Calculated properties

formula; space group; case; method; remark; result
Ta3Cu; Pm-3n; -; DFT-PBEsol; -; density of states within about 0.4 eV of the Fermi level 1.119 states/eV per atom
NiO₂; P6₃mc; sheet, N = 3 layers; rVV10; -; electron affinity 7.22 eV
In₈PAs₇; Pmm2; -; optB88-vdW; -; theoretical gap between filled and empty levels 0.000 eV
Hf₄ZrC₂N₃ (100) surface; C2/m; film thickness 14.0 Å; DFT-HSE06; -; density of states within about 0.2 eV of the Fermi level 0.183 states/eV per atom
FeCo₃Si₄; R3; neutral Fe-site vacancy, calculated in a cell of 32 atoms; HISS; -; "density of states within about 0.4 eV of the Fermi level 0.104 states/eV per atom; spin polarisation near the Fermi level 96.12 %; largest spin moment on one atom 1.155 μB"
VCr₃; P4/mmm; Nb-on-vanadium substitution, 1 in every 8 substituted; HSEsol; -; density of states within about 0.4 eV of the Fermi level 0.431 states/eV per atom
NiAs-type SnCu; P6₃/mmc; Ti-on-Sn substitution, 1 in every 16 substituted; PET-OMat-S (machine-learned potential); -; substitution energy 0.64 eV
MgGa₆Al; P4/mmm; neutral Mg-site vacancy, pure-element reservoirs, 32-atom supercell; MS0; doubtful: it includes the strain energy of another functional's geometry; defect formation energy 0.72 eV